We ran DFT-LDA on the (11-20) surface plane of Zr4C2TeSe [#187] (8.7 Å slab) (remark: doubtful: it includes the strain energy of another functional's geometry) and found that its surface energy γ is 2.10 J m⁻². We ran GAM on the (110) surface plane of AgCu5Zn4 [#123] (8.3 Å slab) (remark: doubtful: it includes the strain energy of another functional's geometry) and found that its surface energy γ is 1.10 J m⁻². We ran DFT-LDA on the (100) surface plane of PdAu2Zn6 [#12] (4.2 Å slab) (remark: doubtful: it includes the strain energy of another functional's geometry) and found that its surface energy γ is 1.83 J m⁻². When the (11-20) surface plane of Rh2Co3 [#166] (10.3 Å slab) is calculated with r²SCAN, the surface energy γ is 2.32 J m⁻².